{"compound": "(111)-oriented polar orthorhombic Hf0.5Zr0.5O2 (space group Pca2_1) between short-circuited (0001)-oriented ruthenium electrodes", "system": "6 cation planes thick, ordered alloy, hcp Ru strained to fit the film, abrupt single-domain model, polarization counted from cubic fluorite, with La in place of all the outermost cations and 1/2 O removed for each outermost cation at its top interface, at the top electrode", "method": "RPBE on r²SCAN+rVV10 geometries", "remark": "the same calculation in r2SCAN+rVV10 missed its lab check; includes any change in the interface's bonding", "change in the electron barrier on polarization switching (pointing away from the electrode minus toward it) [eV]": 0.24}
{"compound": "near-interface oxygen vacancy in a-SiO2/a-InGaZnO4, structural model 2", "system": "site in the amorphous InGaZnO4 film, 3.4 Å off interface 2, bonds to 1 gallium, 1 indium and 1 zinc", "method": "HSE", "remark": "one site in one model; a metastable level; the glass itself may hold the carrier; this method missed its lab check", "transition level above valence band of amorphous InGaZnO4 (+1/0) [eV]": 2.06, "transition level below conduction band of amorphous InGaZnO4 (+1/0) [eV]": 0.57, "transition level above valence band of amorphous SiO2 (+1/0) [eV]": 2.80, "transition level below conduction band of amorphous SiO2 (+1/0) [eV]": 4.67}
{"compound": "amorphous Si3N4 with 4.3×10¹⁴ cm⁻² NH2 and 4.3×10¹⁴ cm⁻² NH", "system": "reaction C2H2N3* + H2 → triazole + H* at a full inhibitor layer of 1,2,4-triazole (bound by triazole + NH2* → C2H2N3* + NH3; 3.4 per nm²), at a gas pressure of 10 Pa, in a 1.16 nm² simulation cell", "method": "transition-state theory on optB88-vdW//r²SCAN+rVV10", "remark": "r2SCAN+rVV10 missed its lab check on layers' densities and losses; its edge-sharing tetrahedra may be unusually reactive; one patch of a glass that a learned potential made; the slab has a lower form", "Arrhenius activation energy of the reaction from the adsorbed state (250 °C) [eV]": 2.83, "log10 of the rate constant of the reaction from the adsorbed state in s⁻¹ (250 °C)": -14.2, "log10 of the reaction probability per collision (250 °C)": -27.4}
{"compound": "F at an interstitial site in amorphous InGaZnO4 formed by cooling at 3 K/ps", "system": "site where it relaxes to a fluoride ion in charge state -1, F coordinated to two In atoms at 2.12 and 2.22 Å, EF at the CBM, relative to ½F2", "method": "HSE", "remark": "a learned potential made the glass; not checked against measurements; one site in one model", "formation energy (charge -1) [eV]": -3.05}
{"compound": "monoclinic HfO2", "system": "Mg-for-Hf substitution, μ_tot(q = +2) = 2 μB, μ_tot(q = +1) = 1 μB", "method": "HISS", "remark": "the same atoms are lower as another defect; the host also self-traps holes; such barriers missed their lab check, and real ones can be far lower", "classical capture barrier from the configuration-coordinate curves (hole capture at charge +1) [eV]": 0.09}
{"compound": "the aqueous cleavage of the Si-H bond of SiH(SiH3)2-H (a cluster model of silicon) by HF2⁻", "system": "2 further explicit waters, etchant at 1 mol/L, associative path", "method": "PBE0-D3(BJ)/SMD//B3LYP-D4", "remark": "this method missed its lab check", "Gibbs energy barrier at 25 °C (largest rise from the reactants or any minimum reached first) [kJ/mol]": 78.4, "log10 of the Eyring rate per bond in s⁻¹ (25 °C, 1 mol/L of etchant)": -0.9}
{"compound": "Ru(dmbd)(CO) adsorbed on Ru(10-11)", "system": "dmbd: 2,3-dimethylbutadiene", "method": "rev-vdW-DF2", "net Bader charge on the adsorbate [e]": -0.69, "work function change on adsorption (one adsorbate per 0.93 nm²) [eV]": -0.95, "highest harmonic wavenumber of the adsorbate [cm-1]": 3107}
{"compound": "V_O near the a-HfO2/a-InGaZnO4 interface", "system": "a-InGaZnO4 side, 0.9 Å from interface 2, local coordination 2 Ga + 1 Hf", "method": "HSE", "remark": "one site in one model", "net spin moment (charge state +2) [μB]": 0.00, "shortest distance across the vacancy, Ga-Hf (charge state +2) [Å]": 3.81}
{"compound": "TiN(111) covered by 2/3 ML O + 1/3 ML OH, both on the N sites that continue the bulk lattice", "system": "surface Ti atom (bonded to 2 O and 3 N, and to O of the adsorbate; 1.1 Å below the adsorbate-free surface's top heavy atom; one of 3 alike) beside reacted OH (split into O (on Ti) and H2O (with OH from the slab, with no bond to the surface)), adsorbed at an areal density of 1.08/nm²", "method": "r²SCAN ΔSCF on r²SCAN+rVV10 geometries", "remark": "its lab check passed, but had no case like this; an idealized termination; other products may be lower", "core-level Ti 2p3/2 binding-energy shift (relative to the substrate's own line) [eV]": 0.64, "initial-state part of the Ti 2p3/2 shift (relative to the substrate's own line) [eV]": 0.76, "final-state (screening) part of the Ti 2p3/2 shift (relative to the substrate's own line) [eV]": -0.12}
{"compound": "elementary step *AlH3(N(CH3)3) → *AlH3 + *N(CH3)3 on the Al termination of RuAl(100)", "method": "rev-vdW-DF2", "remark": "this method puts whole depositions too far uphill", "reaction energy (each species adsorbed separately) [eV]": 0.11}
{"compound": "aqueous cleavage of the Si-Si bond of Si(SiH3)(PH2)(OH)-SiH3 (a cluster model of silicon with phosphorus) by HF", "system": "3 additional explicit water molecules, 1 M etchant, associative mechanism", "method": "ωB97M-V/SMD//B3LYP-D4", "remark": "this method missed its lab check; the change with temperature is unreliable", "Gibbs energy barrier at 80 °C (largest rise from the reactants or any minimum reached first) [kJ/mol]": 102.9, "log10 of the Eyring rate per bond in s⁻¹ (80 °C, 1 mol/L of etchant)": -2.3}
{"compound": "clean Cu(111) surface", "system": "reaction [C6H5S]* + Ru(tmm)(CO)3 → [C6H5S]Ru(tmm)(CO)2* + CO (Ru(tmm)(CO)3 = tricarbonyl(trimethylenemethane)ruthenium) at a full inhibitor layer of benzenethiol (bound by PhSH → C6H5S* + ½ H2; 5.4 per nm²), at a gas pressure of 10 Pa, in a 1.48 nm² simulation cell", "method": "transition-state theory on rev-vdW-DF2//r²SCAN+rVV10", "remark": "not checked against measurements; from a constrained structure, not a true saddle; with estimated vibrations", "log10 of the rate constant of the reaction from the adsorbed state in s⁻¹ (250 °C)": -79.8}
{"compound": "the aqueous cleavage of the Si-O bond of Si(OH)3-OB(OH)3⁻ (a cluster model of borosilicate glass) by water (helped by H3PO4)", "system": "3 further explicit waters, etchant at 1 mol/L, associative path", "method": "ωB97M-V/SMD//B3LYP-D4", "remark": "this method missed its lab check", "electronic energy of the reactant complex relative to the separated reactants [kJ/mol]": -93.1, "electronic energy of the first transition state relative to the separated reactants (Si-O forms and H transfer) [kJ/mol]": -30.3, "electronic energy of the first intermediate relative to the separated reactants (adduct) [kJ/mol]": -34.4, "electronic energy of the second transition state relative to the separated reactants (2 H transfers) [kJ/mol]": -14.7, "electronic energy of the second intermediate relative to the separated reactants (adduct) [kJ/mol]": -46.2, "electronic energy of the third transition state relative to the separated reactants (Si-O breaks) [kJ/mol]": -42.4}
{"compound": "hexagonal close-packed ruthenium (0001) with a thin melt-quenched TaN cap layer", "system": "43×10¹⁴ atoms/cm² in the layer, 2-sample average, 101 Å² lateral cell", "method": "r²SCAN", "remark": "not checked against measurements; a learned potential made the layer", "fraction of reflected electrons that keep their in-plane wavevector": 0.30, "fraction of electrons reflected into another band": 0.55}
{"compound": "the reaction AlBr* + H* → Al* + HBr* on Al-terminated Al3Ti(110)", "method": "r²SCAN+rVV10//rev-vdW-DF2", "remark": "the same calculation in rev-vdW-DF2 missed its lab check; only an estimate, as no saddle converged", "activation barrier from the separately adsorbed reactants [eV]": 2.02}
{"compound": "Br⁻ formation from gaseous PtBr(CO)2 by electron-induced ion-pair dissociation, leaving Pt(CO)2⁺", "method": "r²SCAN-D4//ωB97X-D3(BJ)", "remark": "not checked against measurements", "thermochemical threshold energy at 0 K [eV]": 7.84}
{"compound": "ZrO2 in non-crystalline form", "system": "one N2 molecule, most favorable site in one cell, center to nearest glass atom 2.01 Å before insertion, shortest contact after insertion 2.41 Å for N–Zr", "method": "rev-vdW-DF2 on r²SCAN+rVV10 geometries", "remark": "not checked against measurements; a learned potential made the glass; for the intact gas, which may also react with the glass", "solution energy (from the free gas, negative if bound) [eV]": 1.07}
{"compound": "N2O(ads) on clean Mo(110)", "system": "coverage 0.89 per nm², reacted: split into N2 (on Mo) and O (on Mo), 1 N-O bond opened", "method": "vdW-DF2", "remark": "the same calculation in r2SCAN+rVV10 missed its lab check; other products may be lower", "reactive adsorption energy from the gas (negative if exothermic) [eV]": -5.41}
{"compound": "clean Si0.5Ge0.5(001)-2×1", "system": "band of the bend of SiH bonded to two Ge and Si (2 modes per cell) at the reacting site after the step SiH4(g) → SiH3* + H* (at the two atoms of one dimer (bare Si and bare Si)), 2.5 nm² supercell", "method": "rev-vdW-DF2", "remark": "the product may have lower forms", "harmonic wavenumber (intensity-weighted mean) [cm-1]": 580}
{"compound": "OH-terminated amorphous TiO2 (4.1 OH nm⁻²)", "system": "reaction O-H* + HfCl4 → O-HfCl3* + HCl at a full inhibitor layer of acetic acid (bound by AcOH + OH* → C2H3O2* + H2O; 4.1 per nm²), less one molecule per cell,, at a gas pressure of 10 Pa, in a 1.46 nm² simulation cell", "method": "transition-state theory on rev-vdW-DF2//r²SCAN+rVV10", "remark": "not checked against measurements; one patch of a glass that a learned potential made; with estimated vibrations", "log10 of the net rate per site in s⁻¹, ignoring competing reactions (150 °C)": 4.2, "log10 of the net rate per site in s⁻¹, ignoring competing reactions (250 °C)": 4.1, "log10 of the net rate per site in s⁻¹, ignoring competing reactions (350 °C)": 3.8}
{"compound": "Co", "space_group": "P6_3/mmc", "system": "(0001) cleavage with Fe replacing Co atoms at the fracture plane, 1 Fe per 4 primitive in-plane unit cells (planar density 4.78 × 10¹⁴ cm⁻²), electrically neutral cell, fracture plane between layers initially 1.98 Å apart", "method": "GGA-PBEsol", "traction (at a rigid opening of 2.2 Å) [GPa]": 6.20}
{"compound": "zinc-blende BP", "space_group": "F-43m", "system": "Ga on B's site, with the pure elements as reservoirs", "method": "rev-vdW-DF2 with HSE06 band edges", "remark": "not checked against measurements", "formation energy with Fermi level in mid gap [eV]": 2.12, "most stable charge with Fermi level in mid gap [e]": 0.00}
{"compound": "1T-PtTe2", "system": "cell and coordinates from the r²SCAN meta-GGA", "method": "GGA-PBEsol", "remark": "without dispersion, so weakly bound layers or chains may lie too far apart", "ballistic conductance per area (across the (0001) plane) [×10¹⁵ S/m²]": 0.366, "ballistic conductance per area (across the (10-10) plane) [×10¹⁵ S/m²]": 0.355, "ballistic conductance per area (across the (11-20) plane) [×10¹⁵ S/m²]": 0.360, "ballistic conductance per area (across the (10-11) plane) [×10¹⁵ S/m²]": 0.357}
{"compound": "H⁻ formation from gaseous AlH(NH2) by electron-induced ion-pair dissociation, leaving Al(NH2)⁺", "method": "PBE0-D3(BJ)//ωB97X-D3(BJ)", "remark": "not checked against measurements", "thermochemical threshold energy at 0 K [eV]": 9.55}